First-principles data

Q: What does HSE06 (partly with r2SCAN force constants) + T-matrix and Boltzmann transport give for a tungsten interstitial defect in BN [F-43m, No. 216] (charge q = 0, n_def = 1×10²⁰ cm⁻³) (remark: the same calculation in r2SCAN missed its lab check; from a small supercell, whose images affect the defect strongly)?
A: The loss of lattice thermal conductivity (LTC) at 300 K is 83 % and the Δ(1/κ) at 300 K is 5.3 m K/kW.

Q: What does HSE06 (partly with r2SCAN force constants) + T-matrix and Boltzmann transport give for a cobalt interstitial defect in cubic BP (defect conc. 1E20/cm3, q = +1, 2 unpaired e⁻, excl. free-carrier scattering) (remark: the same calculation in r2SCAN missed its lab check on dopants that give free carriers; leaves out scattering by the defect's spin or reorientation; from a small supercell, whose images affect the defect strongly)?
A: The loss of lattice thermal conductivity (LTC) at 300 K is 64 % and the Δ(1/κ) at 300 K is 3.4 m K/kW.